Computed values

## Ti3CN2 (Immm)
MACE-MPA-0 (machine-learned potential) results
arithmetic mean of the Voigt and Reuss shear moduli: 206.0 GPa
Young's modulus E in the Hill approximation: 498.1 GPa

## MoSeTe (R3m)
SevenNet-0+D3(BJ) (machine-learned potential) results
arithmetic mean of the Voigt and Reuss shear moduli: 18.53 GPa
Young's modulus E in the Hill approximation: 49.78 GPa
C11: 115.4 GPa
C12: 68.01 GPa
C13: 21.36 GPa
C33: 65.75 GPa

## ZnCd2MgO4 (P3m1)
MACE-MPA-0 (machine-learned potential) results
arithmetic mean of the Voigt and Reuss shear moduli: 26.28 GPa
Young's modulus E in the Hill approximation: 72.33 GPa
C11: 130.2 GPa
C12: 72.67 GPa
C13: 76.95 GPa
C33: 169.2 GPa

## Al2Ga2As3Sb (R3m)
PET-OMat-S (machine-learned potential) results
arithmetic mean of the Voigt and Reuss shear moduli: 35.13 GPa
Young's modulus E in the Hill approximation: 87.32 GPa
C11: 106.4 GPa
C12: 32.25 GPa
C13: 27.82 GPa
C33: 121.3 GPa

## Sn2GeCSi8 (Cm)
PET-OMat-S (machine-learned potential) results
arithmetic mean of the Voigt and Reuss shear moduli: 39.36 GPa
Young's modulus E in the Hill approximation: 98.86 GPa
highest Γ-point phonon frequency of the simulation cell: 580.6 cm-1
energy of mixing ΔE_mix (reference states: SnGeSi4 and SnCSi4, both in space group Cm): 29.75 meV/atom
Poisson's ratio (Voigt–Reuss–Hill average): 0.256
Vickers hardness predicted by an empirical model: 5.943 GPa

## GaAlSc2O6 (Cm)
SevenNet-l3i5 (machine-learned potential) results
arithmetic mean of the Voigt and Reuss shear moduli: 69.28 GPa
Young's modulus E in the Hill approximation: 180.0 GPa
highest Γ-point phonon frequency of the simulation cell: 730.0 cm-1
Poisson's ratio (Voigt–Reuss–Hill average): 0.299
polycrystalline longitudinal elastic wave velocity vl: 7.814 km s⁻¹
vt (polycrystal): 4.184 km s⁻¹

## TeSe (C2)
r2SCAN+D3(BJ) results
arithmetic mean of the Voigt and Reuss shear moduli: 12.90 GPa
Young's modulus E in the Hill approximation: 32.33 GPa
alloy formation energy referenced to the P3121 phases of tellurium and selenium: -21.74 meV/atom
Poisson's ratio (Voigt–Reuss–Hill average): 0.253
polycrystalline longitudinal elastic wave velocity vl: 2.631 km s⁻¹
vt (polycrystal): 1.513 km s⁻¹

## CuAu-ordered Ga2AsP (P-4m2)
GFN1-xTB (tight binding) results
arithmetic mean of the Voigt and Reuss shear moduli: 32.37 GPa
Young's modulus E in the Hill approximation: 82.92 GPa
highest Γ-point phonon frequency of the simulation cell: 300.2 cm-1
energy of mixing ΔE_mix (reference states: GaAs and GaP, both in space group F-43m): -20.54 meV/atom
Poisson's ratio (Voigt–Reuss–Hill average): 0.281
polycrystalline longitudinal elastic wave velocity vl: 4.915 km s⁻¹

## Ti2N2O (Cc)
MACE-MPA-0 (machine-learned potential) results
arithmetic mean of the Voigt and Reuss shear moduli: 90.82 GPa
Young's modulus E in the Hill approximation: 236.8 GPa
Poisson's ratio (Voigt–Reuss–Hill average): 0.303
polycrystalline longitudinal elastic wave velocity vl: 8.596 km s⁻¹
vt (polycrystal): 4.566 km s⁻¹
Debye temperature ΘD from the average sound velocity: 690.4 K

## PtAu (P4/mmm)
EAM (force field) results
arithmetic mean of the Voigt and Reuss shear moduli: 37.14 GPa
Young's modulus E in the Hill approximation: 105.4 GPa
alloy formation energy referenced to the Fm-3m phases of platinum and gold: 191.3 meV/atom
Poisson's ratio (Voigt–Reuss–Hill average): 0.419
polycrystalline longitudinal elastic wave velocity vl: 3.611 km s⁻¹
vt (polycrystal): 1.350 km s⁻¹

## MgCdGa4O8 (F-43m)
SevenNet-l3i5 (machine-learned potential) results
arithmetic mean of the Voigt and Reuss shear moduli: 58.01 GPa
Young's modulus E in the Hill approximation: 155.2 GPa
highest Γ-point phonon frequency of the simulation cell: 699.7 cm-1
energy of mixing ΔE_mix (reference states: MgGa2O4 and CdGa2O4, both in space group Fd-3m): 13.60 meV/atom
Poisson's ratio (Voigt–Reuss–Hill average): 0.338
polycrystalline longitudinal elastic wave velocity vl: 6.481 km s⁻¹

## NbTaN2 (C2)
PET-OMAD-S (machine-learned potential) results
arithmetic mean of the Voigt and Reuss shear moduli: 192.1 GPa
Young's modulus E in the Hill approximation: 476.2 GPa
highest Γ-point phonon frequency of the simulation cell: 557.1 cm-1
Poisson's ratio (Voigt–Reuss–Hill average): 0.239
polycrystalline longitudinal elastic wave velocity vl: 6.910 km s⁻¹
vt (polycrystal): 4.044 km s⁻¹

## TaNbFe4Al2 (R-3m)
DFT-PBE results
arithmetic mean of the Voigt and Reuss shear moduli: 134.3 GPa
Young's modulus E in the Hill approximation: 333.9 GPa
C11: 396.3 GPa
C12: 127.6 GPa
C13: 126.3 GPa

## AlScGa2In2N6 (P1)
PET-OMat-S+D3(BJ) (machine-learned potential) results
arithmetic mean of the Voigt and Reuss shear moduli: 72.14 GPa
Young's modulus E in the Hill approximation: 187.2 GPa
highest Γ-point phonon frequency of the simulation cell: 671.3 cm-1
energy of mixing ΔE_mix (reference states: InGaAlN3 and InGaScN3, both in space group P21): 13.56 meV/atom
Poisson's ratio (Voigt–Reuss–Hill average): 0.298
polycrystalline longitudinal elastic wave velocity vl: 6.701 km s⁻¹

## ZnMg3O4 (Pm-3m)
DFT-r2SCAN results
arithmetic mean of the Voigt and Reuss shear moduli: 118.5 GPa
Young's modulus E in the Hill approximation: 289.4 GPa
energy of mixing ΔE_mix (reference states: MgO and ZnO, both in space group Fm-3m): -3.315 meV/atom
Poisson's ratio (Voigt–Reuss–Hill average): 0.221
polycrystalline longitudinal elastic wave velocity vl: 8.614 km s⁻¹
vt (polycrystal): 5.154 km s⁻¹

## RuIr3O8 (Cmmm)
MACE-MPA-0 (machine-learned potential) results
arithmetic mean of the Voigt and Reuss shear moduli: 84.76 GPa
Young's modulus E in the Hill approximation: 229.0 GPa